Computed values

| compound | symmetry | theory | refractive index at 589 nm for light polarized at 21° to a | principal refractive index at 589 nm (23° from b) | 589 nm refractive index for polarization 23° off the c-axis |
|---|---|---|---|---|---|
| C$_{17}$H$_{15}$BrO$_2$S | P$\bar{1}$ | r2SCAN+rVV10 shifted to the HSE06 gap | 1.62 | 1.96 | 2.33 |